Computed values

| Crystal | Symmetry | Case | Method | Remark | Isotropic hyperfine constant a of yttrium-89 [MHz] | ⁸⁹Y dipolar hyperfine coupling constant T (A∥ = A<sub>iso</sub> + 2T) [MHz] |
|---|---|---|---|---|---|---|
| cubic Y<sub>2</sub>O<sub>3</sub> | Ia-3 | substitutional Ca on the Y site paired with substitutional N on the O site, charge -1, spin 1/2, on the Y site with 6 O at a mean 2.28 Å, about C1 symmetry, nucleus: Y with 1 N at 2.27 Å and 5 O at 2.27 to 2.33 Å, 2.27 Å from the atom with the most spin | DD-PBE0 on HSE06 geometries | the isotropic part lacks core polarization | 8.95 | -0.35 |